Calculated properties

adsorbed CO2 on Rh(111) by detailed balance with unit sticking on optB88-vdW//rev-vdW-DF2 (remark: the same calculation in rev-vdW-DF2 missed its lab check on binding energies) → log10 k_des (s⁻¹) at 200 °C 11.7, log10 k_des (s⁻¹) at 300 °C 11.9, log10 k_des (s⁻¹) at 400 °C 12.1
amorphous HfO2 with 6.7 OH per nm², reaction [C5H7O2]* + Ru(EtCp)2 → EtCp* + [C5H7O2]Ru(EtCp)* (Ru(EtCp)2 = bis(ethylcyclopentadienyl)ruthenium) at a full inhibitor layer of acetylacetone (enol) (bound by Hacac + OH* → C5H7O2* + H2O; 3.3 per nm²), less one molecule per cell,, 1.19 nm² cell, gas at 10 Pa by transition-state theory on HSE06-D3(BJ)//r2SCAN+rVV10 (remark: not checked against measurements; crowded by its periodic images; from a constrained structure, not a true saddle; one patch of a glass that a learned potential made; the final products' energy is unknown; with estimated vibrations) → base-10 logarithm of the per-site net rate in s⁻¹ at 150 °C, assuming no competing reactions -56.0, base-10 logarithm of the per-site net rate in s⁻¹ at 250 °C, assuming no competing reactions -45.7, base-10 logarithm of the per-site net rate in s⁻¹ at 350 °C, assuming no competing reactions -38.6
gas-phase dissociative electron attachment e⁻ + InMe2(hfac) → InMe2 + hfac⁻, hfac: hexafluoroacetylacetonato by PBE0-D3(BJ)//ωB97X-D3(BJ) (remark: not checked against measurements) → thermochemical threshold Eth(0 K) 0.35 eV
an O vacancy holding one H in amorphous In-Ga-Zn oxide (In:Ga:Zn = 1:2:1), mean over sites by r2SCAN + transition-state theory (remark: a learned potential made the glass; not checked against measurements; in r2SCAN it would probably ionise first at some sites) → log10(rate/s⁻¹) at T = 100 °C, hydroxyl formation from H bound to metal, lowest-barrier hop, defect charge +1 -2.2, log10(rate/s⁻¹) at T = 250 °C, hydroxyl formation from H bound to metal, lowest-barrier hop, defect charge +1 2.2, log10(rate/s⁻¹) at T = 400 °C, hydroxyl formation from H bound to metal, lowest-barrier hop, defect charge +1 4.7
MoP (molybdenum monophosphide) [P-6m2], freestanding 1.12-nm-thick (10-10)-oriented thin film, asymmetric slab of 8 atomic layers, P-terminated top surface, T = 300 K, transport along [1-210] by PBEsol on rescaled r2SCAN geometries (remark: not checked against measurements) → Sharvin conductance per unit width with EF shifted by -0.2 eV 8.10 G₀/nm, Sharvin conductance per unit width with EF shifted by -0.1 eV 8.00 G₀/nm, Sharvin conductance per unit width with EF shifted by +0.1 eV 7.61 G₀/nm, Sharvin conductance per unit width with EF shifted by +0.2 eV 7.22 G₀/nm
gaseous VOF3 in the saturated vapor over solid VOF3, structure: layered, space group: P21/c, formula units per primitive cell: 4 by r2SCAN-D4//rev-vdW-DF2 (remark: the same calculation in rev-vdW-DF2 missed its lab check on differences between like compounds; melting and decomposition are ignored; the volume may be wrong, to judge by measurements) → vapor mole fraction yi at P_sat = 1 Torr 1
indium-doped HfO2, monoclinic P21/c polymorph, 6.25% cation-site substitution, 1.56% of O sites vacant as compensation, epitaxial constraint: polar phase (001), biaxial strain +2%, orientation of lowest energy for this phase, 1 SQS, Hf30In2O63 by r2SCAN+rVV10 (remark: not checked against measurements) → orientationally averaged static dielectric constant, clamped cell 17.0, static out-of-plane κ at fixed strain, long and twofold axes in the film plane 19.2, mean optical dielectric constant 4.52, minimum principal value of the static relative permittivity tensor at fixed strain 14.3, median principal value of the static relative permittivity tensor, constant strain 17.4, largest principal static dielectric constant at fixed strain 19.2
first transition state in the aqueous cleavage of the B-O bond of B(OH)2-OPO(OH)2 (a cluster model of borophosphosilicate glass) by acid hydrolysis with H3O⁺, 3 further explicit waters, etchant at 1 mol/L, associative path; at this point: B-O forms by B3LYP-D4/C-PCM → distance between the central B and the leaving O 1.411 Å, imaginary frequency magnitude 183 1/cm, d(B–O) of the forming bond 2.123 Å, ∠(incoming group···central atom–leaving group) 95 °
a free-standing (010) film of 6 cation layers cut from antipolar orthorhombic (Pbca) ZrO2, indexed on a 10.1 × 5.3 × 5.1 Å cell, at +1.5% biaxial strain, bare by one-shot HSE06 on r2SCAN+rVV10 orbitals and geometries (remark: not checked against measurements; the k-mesh can miss a band edge) → depth of the bulk conduction band minimum below the mean vacuum level of the two faces 4.08 eV
InGaZnO4 [P2/m], W on In's site next to a vacancy of Zn, Ga and Zn ordered in rows, charge +1, on the In site with 6 O at 2.17 to 2.23 Å by r²SCAN (remark: such values missed their lab check) → initial-state ΔBE(O 1s) vs. defect-free crystal (single atom at r = 1.1 Å from defect center) 1.31 eV, initial-state ΔBE(O 1s) vs. defect-free crystal (single atom at r = 1.5 Å from defect center) 0.64 eV, initial-state ΔEB(O 1s), defective minus perfect crystal, for a single atom 2.6 Å from the defect centre (lower signed value of 2 site types there) 1.02 eV, initial-state O 1s core-level binding energy shift relative to the pristine crystal for an atom 2.6 Å from the defect center (higher value of 2 inequivalent site types at that distance) 1.16 eV, initial-state ΔBE(O 1s) vs. defect-free crystal (single atom at r = 3.0 Å from defect center) 0.70 eV, initial-state ΔEB(O 1s), defective minus perfect crystal, for a single atom 3.1 Å from the defect centre (lower signed value of 2 site types there) -0.73 eV
clean NiSi(010) (Pnma setting, b the shortest axis), surface Ni atom (bonded to H and 4 Si, and to Al of the adsorbate; 0.2 Å above the adsorbate-free surface's top heavy atom) beside reacted AlMe3 (split into C2H6Al (on Ni and Si) and CH3 (on Si)), coverage 0.89 × 10¹⁴ cm⁻² by PBEsol ΔSCF on r2SCAN+rVV10 geometries (remark: its lab check passed, but had no case like this; the thin slab distorts; the surface is metastable, as it has a lower form; its calibration, in a metal, may not carry over; other products may be lower) → BE(Ni 2p3/2) relative to the Fermi edge with single-line experimental calibration 853.28 eV
TiN(100) (clean surface), reaction [C5H4N]* + Ru(EtCp)2 → EtCp* + [C5H4N]Ru(EtCp)* (Ru(EtCp)2 = bis(ethylcyclopentadienyl)ruthenium) at a full inhibitor layer of pyridine (bound by pyridine → C5H4N* + ½ H2; 4.5 per nm²), 10 Pa gas pressure, 1.78 nm² cell by transition-state theory on rev-vdW-DF2//r2SCAN+rVV10 (remark: not checked against measurements; from a constrained structure, not a true saddle; the final products' energy is unknown; with estimated vibrations) → base-10 logarithm of the per-site net rate in s⁻¹ at 150 °C, assuming no competing reactions -95.5, base-10 logarithm of the per-site net rate in s⁻¹ at 250 °C, assuming no competing reactions -77.4, base-10 logarithm of the per-site net rate in s⁻¹ at 350 °C, assuming no competing reactions -65.1
Ruddlesden-Popper Sr3Ti2O7 with 1 Zr for Ti in 2 formula units, stress-free, space group C2, the ideal Ruddlesden-Popper cell's axes a ≤ b by LDA (remark: the same calculation in r2SCAN+rVV10 missed its lab check; the cell is polar, so this may be a frozen ferroelectric's response; its symmetry isn't settled) → wavenumber of the soft transverse optical phonon polarised along a 76 1/cm, soft-mode frequency along the b axis 80 1/cm, frequency of the soft mode polarized along c 203 1/cm, soft-mode dielectric strength normalised to the sum over all polar phonons (E ∥ a) 0.14, soft-mode fraction of the ionic dielectric tensor component ε_ion,bb 0.27, relative contribution of the soft mode to the lattice dielectric constant along c 0.13
gas-phase dissociative electron attachment e⁻ + SnMe2(vinyl) → SnMe(vinyl) + CH3⁻ by B2GP-PLYP-D3(BJ)//ωB97X-D3(BJ) (remark: not checked against measurements) → thermochemical threshold Eth(0 K) 1.54 eV
amorphous Ga-Zn-O with Ga:Zn = 1:1, O atom (bonded to 1 Ga and 3 Zn; to 1 Ga and 2 Zn without the defect; 3.40 Å from the defect) at interstitial H (charge -1; as a hydroxyl; nearest metals Zn at 2.5 Å, Ga at 2.6 Å, Zn at 2.6 Å, Zn at 2.6 Å and Zn at 2.6 Å) by r²SCAN (remark: such values missed their lab check; a learned potential made the glass; it may ionize in a larger cell; metals trap two of the electrons, and in HSE06 such forms are almost never as stable as charge +1; includes a lasting rearrangement of the glass) → ¹⁷O QCC (C_Q) 4.37 MHz, asymmetry parameter of the nuclear quadrupole interaction 0.10
alpha-aluminium oxide [R-3c], Sb(Al) center, most stable configuration of each charge state by HSE06 (remark: not checked against measurements) → trap level Et − Ev (+2/0) 4.23 eV, pressure dependence of the (+2/0) level above EV, d(ET − EV)/dP 15 meV/GPa, pressure derivative of the (+2/0) level depth below the conduction-band minimum 36 meV/GPa